Calculated properties

compound	space group	theory	result
Rb₂NaNbTe₄	I-42m	r2SCAN+rVV10	rubidium 4p occupation number per atom 6.0; normalized first moment of the occupied Rb 4p projected density of states about the VBM -11.07 eV; niobium 4d occupation number per atom 4.0; normalized first moment of the occupied Nb 4d projected density of states about the VBM -1.96 eV; tellurium 5s occupation number per atom 1.8; normalized first moment of the occupied Te 5s projected density of states about the VBM -9.92 eV
Ba₂VF₈	C2/m	r2SCAN+U	barium 5p occupation number per atom 5.9; normalized first moment of the occupied Ba 5p projected density of states about the VBM -10.65 eV; vanadium 3d occupation number per atom 2.7; normalized first moment of the occupied V 3d projected density of states about the VBM -4.27 eV; fluorine 2p occupation number per atom 5.7; normalized first moment of the occupied F 2p projected density of states about the VBM -3.74 eV
BaGa₂H₂	P-3m1	DFT-r2SCAN	hydrogen 1s occupation number per atom 1.2; band center ε_1s − EF of occupied H states -4.96 eV
EuZr(BO₃)₂	R-3	DFT-r2SCAN	boron 2p occupation number per atom 1.0; normalized first moment of the occupied B 2p projected density of states about the VBM -8.65 eV; oxygen 2p occupation number per atom 4.9; normalized first moment of the occupied O 2p projected density of states about the VBM -6.95 eV